| Crystal | Space group | Case | Method | Remark | Energy of substitution [eV] |
|---|---|---|---|---|---|
| triclinic Cd2 Mg1 Se3 | P1 | Cl atom occupying a Se lattice site (site 1 of 6), 1 in 12 | r2SCAN+D3(BJ) | doubtful: it includes the strain energy of another functional's geometry | 0.81 |
| LiCdBO3 | P-6 | Sb substituting for Cd, 1 in 6 | PET-OMat-S (machine-learned potential) | - | 1.81 |
| orthorhombic Br1 Cl3 Zn2 | Pmm2 | Sb atom occupying a Zn lattice site (next to 2 Br and 2 Cl), 1 in 8 | rVV10 | - | 2.51 |
| CaSnO3 | Pnma | S substituting for O (next to 2 Ca and 2 Sn), 1 in 24 | PBEsol | - | 3.63 |
| alpha-GeTe | - | Be atom occupying a Ge lattice site, 1 in 16 | r²SCAN | - | -0.07 |
| cubic Ir1 Nb3 | Pm$\bar{3}$n | Zn atom occupying an Ir lattice site, 1 in 8 | HSE06 | - | 2.44 |
| α-PbO$_{2}$ | Pbcn | Zn atom occupying a Pb lattice site, 1 in 8 | PBEsol | - | 2.57 |
| Sc10Ge4N3 | I4/mmm | C substituting for N (site 1 of 2), 1 in 6 | HSE06 | - | 1.85 |
| triclinic In2 Se5 | P1 | Bi atom occupying a Se lattice site (site 4 of 5), 1 in 20 | PET-OMAD-S+D3(BJ) (machine-learned potential) | - | 0.36 |
| delta-MoN | P6$_{3}$mc | Cr atom occupying a Mo lattice site (site 1 of 2), 1 in 16 | r²SCAN | - | 0.24 |
| BaPd6Sb4 | P-6m2 | Ge substituting for Sb (9-fold site), 1 in 12 | PBEsol | - | -0.02 |
| rhombohedral Ge4 Pd1 Pt1 | R$\bar{3}$m | Ag atom occupying a Pt lattice site, 1 in 4 | N12 | - | 1.97 |